Calculated properties

Compound & Space group & Theory & Resistivity at 300 K [μΩ cm] \\
\hline
La$_{3}$YS$_{4}$ & Cmmm & r2SCAN meta-GGA & 23.3 \\